crystal; system; theory; remark; ETS relative to the separated reactants [eV]; activation barrier relative to the adsorbed state [eV]; ΔE‡ shift of the TS level by the inhibitor (inhibited − uninhibited, best site on each) [eV]
a-SiO2 slab with 4.1 surface OH per nm²; "reaction O-H* + Ru(tmm)(CO)3 → O-Ru(CO)3(tmm·H)* (Ru(tmm)(CO)3 = tricarbonyl(trimethylenemethane)ruthenium) at a full inhibitor layer of (3-aminopropyl)triethoxysilane (bound by APTES + H* → SiC7H18NO2* + C2H6O; 1.4 per nm²), lateral cell area: 1.45 nm²"; rev-vdW-DF2//r2SCAN+rVV10; "not checked against measurements; an unconfirmed saddle; one patch of a glass that a learned potential made; the slab has a lower form"; 1.49; 2.03; 1.25